Formula & System & Theory & Remark & Result \\
\hline
Al₀.₆₇Sc₀.₃₃N in the flat-layer P6_3/mmc-type hexagonal structure (planarity imposed), with Ca on 2.08% and Si on 2.08% of cation sites & zero pressure, one Al₃₀Sc₁₆SiCaN₄₈ SQS & r2SCAN+rVV10 & - & effective number of nearest neighbors of Si 4.5; average bond distance of Si to its bonded neighbors 1.862 Å; effective number of nearest neighbors of N 4.5; average bond distance of N to its bonded neighbors 2.015 Å \\
antipolar orthorhombic (Pbca) ZrO2 with Si on 3.12% of the cation sites and Ti on 3.12% of the cation sites & stress-free, one quasi-random Zr30SiTiO64 cell & r2SCAN+rVV10 & - & effective number of nearest neighbors of Si 4.7; average bond distance of Si to its bonded neighbors 1.765 Å; effective number of nearest neighbors of Zr 6.8; average bond distance of Zr to its bonded neighbors 2.146 Å; effective number of nearest neighbors of Ti 6.2; average bond distance of Ti to its bonded neighbors 2.034 Å \\
a (100) superlattice of anatase TiO2 and SiO2 & 2 and 1 cation planes in turn, stress-free, space group P1 & r2SCAN+rVV10 & not checked against measurements & effective number of neighbours coordinating silicon 4.4; maximum Si displacement from the ideal position 0.93 Å; maximum O displacement from the ideal position 0.74 Å \\